Compound  Case  Functional  Remark  E_elec(PC) rel. to isolated reactants [kJ/mol]
the aqueous cleavage of the Si-N bond of Si(OH)3-NHSi(OH)3 (a cluster model of silicon nitride) by F⁻ with NH4⁺  3 further explicit waters, etchant at 1 mol/L, its parts already together, associative path  ωB97M-V/SMD//B3LYP-D4  this method missed its lab check  -94.0